Simulation summary

Q: What does r2SCAN give for the neutral oxygen self-interstitial in ferropseudobrookite (iron dititanate) (48-atom supercell, referenced to the pure elements)?
A: The energy of formation is -0.45 eV.

Task: estimate the r2SCAN+rVV10 result for a neutral rhodium vacancy (site 2 of 3) in Rh₄MnLa₂Ge₃ (space group P4̄m2) (30-atom supercell, referenced to the pure elements) (remark: not the ground state; doubtful: it includes the strain energy of another functional's geometry).
Answer: energy of formation 2.21 eV

Q: What does HSE06 give for a neutral ruthenium-on-aluminum antisite (11-fold site) in Al₅RuTi (space group P4/mmm) (28-atom supercell, referenced to the pure elements) (remark: doubtful: it includes the strain energy of another functional's geometry)?
A: The energy of formation is 0.60 eV.

Task: estimate the LDA result for a neutral B interstitial in Sc2HfIr2 (space group P-3m1) (45-atom cell, from the pure elements) (remark: doubtful: it includes the strain energy of another functional's geometry).
Answer: energy of formation 1.03 eV

Q: What does PBEsol give for a neutral gallium-on-arsenic antisite (site 1 of 2) in Ga₃As₂Sb (space group R3) (24-atom supercell, referenced to the pure elements)?
A: The energy of formation is 1.67 eV.

Task: estimate the BEEF-vdW result for a neutral Si-on-Te antisite in BaAg2SiSe2Te2 (space group C2) (32-atom cell, from the pure elements) (remark: doubtful: it includes the strain energy of another functional's geometry).
Answer: energy of formation 2.04 eV

Q: What does HSE06 give for a neutral zirconium vacancy (site 1 of 2) in ordered Hf₀.₂₅Zr₀.₇₅N (space group P6̄m2) (32-atom supercell, referenced to the pure elements) (remark: doubtful: it includes the strain energy of another functional's geometry)?
A: The energy of formation is 4.47 eV.

Q: What does r2SCAN+SOC give for a neutral palladium-on-platinum antisite (next to 4 Pd, 6 Pt and 2 V) in Pd₂Pt₄V (space group C2/m) (28-atom supercell, referenced to the pure elements) (remark: doubtful: it includes the strain energy of another functional's geometry)?
A: The energy of formation is 0.11 eV.

Q: What does r2SCAN give for a neutral Li interstitial in Sn2Ge3 (space group C2/m) (30-atom cell, Ge-rich)?
A: The energy of formation is 0.06 eV.

Task: estimate the r2SCAN+SOC result for a neutral bismuth vacancy in Bi₂In₅Te (space group Fmm2) (32-atom supercell, referenced to the pure elements) (remark: doubtful: it includes the strain energy of another functional's geometry).
Answer: energy of formation 0.61 eV

Q: What does HSE06 give for a neutral tungsten-on-molybdenum antisite (6-fold site) in ordered W₂.₅Mo₂.₅Ge₃ (space group P1) (32-atom supercell, referenced to the pure elements) (remark: doubtful: it includes the strain energy of another functional's geometry)?
A: The energy of formation is 0.49 eV.

Q: What does PBEsol give for a neutral magnesium vacancy in Mn₂MgTe₄ (space group I4₁/amd) (28-atom supercell, referenced to the pure elements)?
A: The energy of formation is 1.27 eV.

Q: What does HSE06 give for a neutral Au vacancy (site 4 of 4) in Ba2Au5Ge3 (space group P-4m2) (30-atom cell, from the pure elements) (remark: doubtful: it includes the strain energy of another functional's geometry)?
A: The energy of formation is 0.72 eV.

Q: What does LDA give for a neutral gallium vacancy in ordered In₀.₂₅Ga₀.₂₅Al₀.₅N (space group I4̄2m) (32-atom supercell, referenced to the pure elements) (remark: doubtful: it includes the strain energy of another functional's geometry)?
A: The energy of formation is 7.68 eV.

Task: estimate the r2SCAN+D3(BJ) result for a neutral bromine-on-iodine antisite in CdPbBr₂I₂ (space group C2/m) (36-atom supercell, referenced to the pure elements).
Answer: energy of formation -0.37 eV

Q: What does r2SCAN give for a neutral barium vacancy (site 4 of 4) in AlAu₃Ba₄ (space group Pmm2) (32-atom supercell, referenced to the pure elements)?
A: The energy of formation is 1.66 eV.

Task: estimate the PET-OMat-S (machine-learned potential) result for a neutral iron-on-magnesium antisite in Fe₂Mg (space group P6₃/mmc) (magnesium-rich, 36 atoms/cell).
Answer: energy of formation 0.28 eV

Q: What does PBEsol give for a neutral nickel vacancy in Ni₄RuTa (space group F4̄3m) (24-atom supercell, referenced to the pure elements)?
A: The energy of formation is 1.73 eV.

Q: What does r2SCAN+rVV10 give for a neutral N vacancy in CaMn2NAs (space group Cmcm) (30-atom cell, from the pure elements) (remark: doubtful: it includes the strain energy of another functional's geometry)?
A: The energy of formation is 3.20 eV.

Task: estimate the LDA result for a neutral aluminum vacancy in ordered Ga₀.₅Al₀.₅As (space group Cm) (40-atom supercell, referenced to the pure elements) (remark: doubtful: it includes the strain energy of another functional's geometry).
Answer: energy of formation 1.75 eV

Q: What does rev-vdW-DF2 give for a neutral germanium-on-tellurium antisite (site 4 of 4) in ordered Sn₀.₄Ge₀.₆Se₀.₂Te₀.₈ (space group Cm) (30-atom supercell, referenced to the pure elements) (remark: doubtful: it includes the strain energy of another functional's geometry)?
A: The energy of formation is 1.33 eV.

Q: What does HSE06 give for a neutral yttrium vacancy in Ga₇PdY₂ (space group P4̄m2) (30-atom supercell, referenced to the pure elements) (remark: doubtful: it includes the strain energy of another functional's geometry)?
A: The energy of formation is 3.00 eV.

Task: estimate the r2SCAN+D3(BJ) result for a neutral I vacancy (next to 2 Mg and 1 V) in a sheet of MgVI4 (36-atom cell, from the pure elements) (remark: doubtful: it includes the strain energy of another functional's geometry).
Answer: energy of formation 3.66 eV

Q: What does PBEsol give for a neutral Zn-on-Se antisite (next to 1 Cd and 3 Mg) in Mg2CdZn2Se5 (space group P1) (30-atom cell, from the pure elements)?
A: The energy of formation is 4.97 eV.

Task: estimate the PBEsol result for a neutral oxygen vacancy (site 4 of 4) in NbTiK₂O₆ (space group P4mm) (30-atom supercell, referenced to the pure elements) (remark: doubtful).
Answer: energy of formation 0.09 eV

Task: estimate the LDA result for a neutral aluminum vacancy in AlGaNAs (space group P222₁) (32-atom supercell, referenced to the pure elements) (remark: doubtful: it includes the strain energy of another functional's geometry).
Answer: energy of formation 2.60 eV

Task: estimate the PBEsol result for a neutral In vacancy in MgInBi (space group F-43m) (24-atom cell, from the pure elements) (remark: doubtful).
Answer: energy of formation 0.37 eV

Q: What does PET-OMat-S+D3(BJ) (machine-learned potential) give for a neutral strontium vacancy in AuSrAs (space group P6₃/mmc) (24-atom supercell, referenced to the pure elements)?
A: The energy of formation is 3.94 eV.

Task: estimate the HSE06 result for a neutral S vacancy in ZnIn2SSe3 (space group P1) (35-atom cell, from the pure elements).
Answer: energy of formation 2.19 eV

Q: What does r2SCAN+SOC give for a neutral Y-on-V antisite in Y2VIr3 (space group R-3m) (24-atom cell, from the pure elements) (remark: doubtful: it includes the strain energy of another functional's geometry)?
A: The energy of formation is 1.25 eV.

Q: What does rev-vdW-DF2 give for a neutral lanthanum-on-rhodium antisite in RhLa₄ (space group I4₁/amd) (rhodium-rich, 30 atoms/cell) (remark: doubtful: it includes the strain energy of another functional's geometry)?
A: The energy of formation is 3.71 eV.

Q: What does r2SCAN+SOC give for a neutral copper vacancy (site 3 of 5) in InCu₁₀La (space group Pmmm) (24-atom supercell, referenced to the pure elements)?
A: The energy of formation is 0.76 eV.